compound; case; method; remark; mean Born effective charge of Ti along a [e]; mean Born effective charge of Ti along b [e]; mean Born effective charge of Ti along c [e]; mean Born effective charge of B along a [e]; mean Born effective charge of B along b [e]; mean Born effective charge of B along c [e]
anatase-type TiO2 doped with 1 Ti-site B and 1 O-site F per 16 formula units; lowest-energy config. found, stress σ = 0, s.g. P1, ideal anatase axes a ≤ b; PBEsol on r2SCAN+rVV10 geometries; not checked against measurements; 6.29; 6.16; 5.65; 2.99; 2.34; 3.00